r2SCAN + dilute-defect thermodynamics predicts that TiSi (titanium monosilicide) in Pnma (0.2 at% Ti above stoichiometry) (remark: this method missed its lab check on diffusion in compounds; a lower path may exist) has an Arrhenius activation energy of D<sub>b</sub> for the Si antisite-vacancy pair at 300 °C, including defect formation and migration of 13.05 eV. r2SCAN + dilute-defect thermodynamics gives LuSi (lutetium monosilicide) in Cmcm (0.2 at% Si above stoichiometry) (remark: this method missed its lab check on diffusion in compounds; a lower path may exist) a Q<sub>eff</sub> ∥ c (300 °C, Si antisite-vacancy pair, formation + migration) of 2.13 eV. RPBE + dilute-defect thermodynamics predicts that HfSi (hafnium monosilicide) in Pnma (0.2 at% Hf above stoichiometry) (remark: the same calculation in r2SCAN missed its lab check on diffusion in compounds; a lower path may exist) has an Arrhenius activation energy of D<sub>b</sub> for the Si antisite-vacancy pair at 300 °C, including defect formation and migration of 13.22 eV and an effective activation energy for diffusion via Hf interstitials along the b axis at 300 °C (formation + migration) of 7.28 eV. r2SCAN + dilute-defect thermodynamics gives ZrSi<sub>2</sub> (zirconium disilicide) in Cmcm (0.2 at% Si above stoichiometry) (remark: this method missed its lab check on diffusion in compounds; a lower path may exist) an Arrhenius activation energy of D<sub>b</sub> for the Si antisite-vacancy pair at 300 °C, including defect formation and migration of 4.95 eV, an Arrhenius activation energy of D<sub>b</sub> for the Zr antisite-vacancy pair at 300 °C, including defect formation and migration of 9.11 eV and an effective activation energy for diffusion via Zr interstitials along the b axis at 300 °C (formation + migration) of 11.68 eV.